Formula  Space group  System  Method  Remark  Result
LaCoSb2 (lanthanum cobalt antimonide)  P4/nmm  -  DFT-PBEsol  -  density of states N(E) averaged over approximately E_F ± 0.2 eV 0.596 states/eV per atom; spin polarization near E_F 13.34 %; maximum atom-resolved spin moment 0.818 μB
Pb3Sn2Se2Te3  C2/m  (110) surface, 8.3 Å film  PBEsol+SOC  doubtful: it includes the strain energy of another functional's geometry  surface energy σ 0.4 J/m^2